optB88-vdW predicts that NiAs-type PtSn (space group P63/mmc, no. 194) (uniaxially strained by -3% along [11-20], zero transverse strain) has a theoretical band gap of 0.0 eV. Experiment gives unstrained PtSn (B8_1, P63/mmc) a band gap of 0 eV (a metal, no gap).

PBE gives ordered W0.5Mo0.5N (space group Pmm2, no. 25) (+4.5% equibiaxial strain in (010)) a theoretical band gap of 0.0 eV.

r2SCAN predicts that PtPdTe4 (space group P21/c) (+2.4% uniaxial strain along [001]) has a theoretical band gap of 0.0 eV.

r2SCAN predicts that Co2NiCu (space group R3m) (+0.8% biaxial strain in the (10-10) plane) has a theoretical band gap of 0.0 eV.